Computed values

Formula, Symmetry, System, Theory, Remark, Result
ordered Mg0.5Zn0.5Se, P-4m2, "Ti-for-Zn substitution (TiZn), an ordered alloy", DD-RSH-CAM, this method missed its lab check on levels, zero phonon line (hole capture at charge 0) 1.94 eV; relaxation energy (hole capture at charge 0) 0.46 eV; mean phonon energy (hole capture at charge 0) 29 meV; lower bound on the Huang Rhys factor (hole capture at charge 0) 15.8; classical barrier to nonradiative capture (hole capture at charge 0) 1.21 eV; emission peak if radiative (hole capture at charge 0) 1.48 eV
wurtzite beryllium oxide, -, Cr interstitial (Cr_{i}), HSE06, a lower state may be missing; this method missed its lab check on levels, zero phonon line (hole capture at charge +1) 5.15 eV; relaxation energy (hole capture at charge +1) 1.45 eV; mean phonon energy (hole capture at charge +1) 108 meV; lower bound on the Huang Rhys factor (hole capture at charge +1) 13.4; classical barrier to nonradiative capture (hole capture at charge +1) 2.37 eV; emission peak if radiative (hole capture at charge +1) 3.70 eV
ordered In0.5Al0.5P, P-4m2, Bi-for-In substitution (BiIn), r2SCAN with HSE06 band edges, -, zero phonon line (electron capture at charge +1) 1.31 eV; relaxation energy (electron capture at charge +1) 0.16 eV; mean phonon energy (electron capture at charge +1) 40 meV; lower bound on the Huang Rhys factor (electron capture at charge +1) 4.0; classical barrier to nonradiative capture (electron capture at charge +1) 2.09 eV; emission width at 300 K (electron capture at charge +1) 0.23 eV